DFT results

Calculations on an N atom (in C8H24N4Ta; bonded to 2 C and Ta; one of 2 alike) of the adsorbed product of the step O-H* + Ta(NMe2)5 → O-Ta(NMe2)4* + HNMe2 on hydroxylated monoclinic HfO2(001), with 7.6 bridging OH per nm² (coverage 0.95 per nm²) with HSE06 ΔSCF on r2SCAN+rVV10 geometries (remark: not checked against measurements; the product may have lower forms) yield a core-level N 1s binding-energy shift (relative to N bonded to 2 C and Ta in gaseous Ta(NMe2)5, a mean over 5 such atoms) of -0.08 eV.

With r2SCAN ΔSCF on r2SCAN+rVV10 geometries, we obtain for an N atom (in a molecule with no bond to the surface; bonded to H, C and Si; one of 2 alike) of intact adsorbed SiH2(NHtBu)2 on β-Si3N4(0001) with 6.0 NH2 and 6.0 NH per nm² (coverage 0.67 per nm²) (remark: not checked against measurements) a core-level N 1s binding-energy shift (relative to N bonded to H, C and Si in gaseous SiH2(NHtBu)2) of -1.37 eV, an initial-state part of the N 1s shift (relative to N bonded to H, C and Si in gaseous SiH2(NHtBu)2) of -0.43 eV and a final-state (screening) part of the N 1s shift (relative to N bonded to H, C and Si in gaseous SiH2(NHtBu)2) of -0.94 eV.